First-principles data

dissociation of adsorbed CHC into adsorbed C2 and H on O-precovered Mo(110) (14.3 O atoms per nm²), slab area 1.12 × 10⁻¹⁴ cm² per cell
functional: optB88-vdW//rev-vdW-DF2
remark: the same calculation in rev-vdW-DF2 missed its lab check on clean surfaces' barriers; the surface itself rearranges; the layer rearranges into a higher form than its reference, and a lower one may exist; the search may have missed a lower arrangement of the layer; no saddle, and the path may rise further
ΔE_max of the proposed path vs. adsorbed reactant: 2.11 eV